First-principles data

Compound	Space group	Case	Functional	Remark	Result
V3Mo	Fm-3m	(110) surface, 8.5 Å film	hybrid DFT (HSE06)	-	electronic density of states near the Fermi level (within about 0.2 eV) 0.795 states/eV per atom
Rb2NbCl6	Fm-3m	(111) surface, 17.2 Å film	WC	-	electronic density of states near the Fermi level (within about 0.2 eV) 1.192 states/eV per atom
FeB-type TiSi	-	-	vdW-DF-cx	-	electronic density of states near the Fermi level (within about 0.2 eV) 0.305 states/eV per atom
NiPt3Co4(010) surface	Immm, orthorhombic	9.3 Å thick layer	HISS	doubtful: the cells may be in different spin or electronic states, so their differences needn't come from the stated change	electronic density of states near the Fermi level (within about 0.2 eV) 0.234 states/eV per atom; spin polarization around the Fermi energy -3.69 %; largest on-site spin moment 2.525 μ_B
Ir2MgO6(001) surface	P42/mnm, tetragonal	9.3 Å thick layer	hybrid DFT (HSE06)	-	electronic density of states near the Fermi level (within about 0.2 eV) 0.515 states/eV per atom
AlDy	Pm-3m, cubic	-	DFT (r2SCAN)	-	electronic density of states near the Fermi level (within about 0.2 eV) 4.365 states/eV per atom; Fermi-surface average of v_F 0.752 10⁵ m/s; spin polarization around the Fermi energy -92.03 %; largest on-site spin moment 4.708 μ_B
Ga3Co4Hf2	C2/m, monoclinic	-	TASK	-	electronic density of states near the Fermi level (within about 0.2 eV) 0.361 states/eV per atom; spin polarization around the Fermi energy 39.00 %; largest on-site spin moment 1.062 μ_B
WTa2C3(001) surface	I4/mmm, tetragonal	6.6 Å thick layer	r2SCAN+rVV10+SOC	-	electronic density of states near the Fermi level (within about 0.2 eV) 0.406 states/eV per atom
AlAuCa	P-62m, hexagonal	-	hybrid DFT (HSE06)	-	electronic density of states near the Fermi level (within about 0.2 eV) 0.431 states/eV per atom
Mo4W4Nb3	-	(100) slab, about 14 Å thick, orientation given in the ordered crystal's axes, with tantalum in place of the outermost tungsten	DFT-PBEsol	-	electronic density of states near the Fermi level (within about 0.2 eV) 0.765 states/eV per atom
ZnPt5	P4/mmm, tetragonal	-	vdW-DF3-opt2	-	electronic density of states near the Fermi level (within about 0.2 eV) 1.259 states/eV per atom
ZnAu2Y3	-	(110) slab, approximately 13 Å thick, with Li on the outermost Au sites	hybrid DFT (HSE06)	-	electronic density of states near the Fermi level (within about 0.2 eV) 0.672 states/eV per atom
Sc2HfCu	-	(110) film, about 9 Å thick (on the ordered crystal's own axes), with Au for the outermost Cu	DFT (r2SCAN)	-	electronic density of states near the Fermi level (within about 0.2 eV) 1.058 states/eV per atom
FeSi2	P4/mmm	(101) surface, 7.1 Å film	SG4	-	electronic density of states near the Fermi level (within about 0.2 eV) 0.497 states/eV per atom
NbPt6Ni2	C2/m	-	vdW-DF3-opt2	-	electronic density of states near the Fermi level (within about 0.2 eV) 0.967 states/eV per atom
SnPtMg2(11-20) surface	P63/mmc, hexagonal	11.5 Å thick layer	AM05	doubtful	electronic density of states near the Fermi level (within about 0.2 eV) 0.273 states/eV per atom